Simulation summary

We ran HSE06 hybrid DFT on the neutral Va_{Ga} defect (site 2 of 6) in Ga6Al2N5P3 (No. 6) (periodic cell with 32 atoms) (remark: doubtful: the moment doesn't fit the electron count, so bands are partly filled on this k-mesh) and found that its calculated largest eigenvalue gap in the neighborhood of the Fermi level is 0.358 eV, its calculated energy gap between occupied and unoccupied states is 0.000 eV, its total spin magnetic moment of the cell is 0.503 μB and its largest local magnetic moment (spin contribution) is 0.416 μB.
When the neutral Va_{Au} defect in AgAuS (No. 11) (periodic cell with 36 atoms) is calculated with HSE06+D3(BJ), the calculated largest eigenvalue gap in the neighborhood of the Fermi level is 1.443 eV and the calculated energy gap between occupied and unoccupied states is 0.000 eV.
We ran r2SCAN meta-GGA on the In_{Si} defect (site 2 of 2) in Hf3Si3N8 (No. 5) (substitution level 1/6) and found that its calculated largest eigenvalue gap in the neighborhood of the Fermi level is 2.403 eV and its calculated energy gap between occupied and unoccupied states is 0.000 eV.
When N substituting for S (next to 1 Be and 3 Zn) in BeCdZn2S4 (R3m) (1 in 16) is calculated with DFT (PBEsol), the calculated largest eigenvalue gap in the neighborhood of the Fermi level is 1.657 eV and the calculated energy gap between occupied and unoccupied states is 0.000 eV.
We ran DSH on low-pressure magnesium boron nitride and found that its calculated largest eigenvalue gap in the neighborhood of the Fermi level is 3.567 eV and its calculated energy gap between occupied and unoccupied states is 3.567 eV.
We ran DD-r2SCANH on the S_{Br} defect (site 2 of 2) in Cs5HBr4 (No. 69) (substitution level 1/12) (remark: doubtful: the cells may differ in a second way, such as a distortion that only some of them made, so their differences needn't come from the stated change) and found that its calculated largest eigenvalue gap in the neighborhood of the Fermi level is 2.367 eV.
When AlB3P3As (No. 6) is calculated with r2SCAN meta-GGA, the calculated largest eigenvalue gap in the neighborhood of the Fermi level is 0.504 eV and the calculated energy gap between occupied and unoccupied states is 0.504 eV.
When ordered Ba0.5Sr0.5Ga2O4 (No. 44) is calculated with HSE06 hybrid DFT, the calculated largest eigenvalue gap in the neighborhood of the Fermi level is 4.932 eV and the calculated energy gap between occupied and unoccupied states is 4.932 eV.
We ran HSE06 hybrid DFT on the neutral Va_{Be} defect in LiBeAs (No. 186) (periodic cell with 72 atoms) and found that its calculated largest eigenvalue gap in the neighborhood of the Fermi level is 1.812 eV and its calculated energy gap between occupied and unoccupied states is 0.000 eV.
We ran HSE06 hybrid DFT on the neutral Va_{S} defect in ordered Hg0.75Zn0.25S (No. 215) (periodic cell with 32 atoms) and found that its calculated largest eigenvalue gap in the neighborhood of the Fermi level is 1.859 eV and its calculated energy gap between occupied and unoccupied states is 1.859 eV.
When Bi substituting for Sn (6-fold site) in a sheet of Sn2O3 (1 in 12) is calculated with r2SCAN meta-GGA, the calculated largest eigenvalue gap in the neighborhood of the Fermi level is 2.387 eV and the calculated energy gap between occupied and unoccupied states is 0.211 eV.
When cinnabar (mercury sulfide) is calculated with HSE06 hybrid DFT, the calculated largest eigenvalue gap in the neighborhood of the Fermi level is 2.255 eV and the calculated energy gap between occupied and unoccupied states is 2.255 eV. Measurements on HgS (P3221) find a band gap of 2.1 eV (red form).